crystal; system; theory; nearest-neighbor V-F distance (charge state -1) [Å]; V off-site displacement, q = -1 [Å]
alpha-AlF3; aluminum-site vanadium; hybrid DFT (HSE06); 2.00; 0.00